## W2O5I2(001) [C2/m, monoclinic], against: water
r²SCAN results
depth of the valence band maximum below the vacuum level in semilocal DFT: 5.84 eV
E_vac − E_CBM (semilocal DFT): 5.16 eV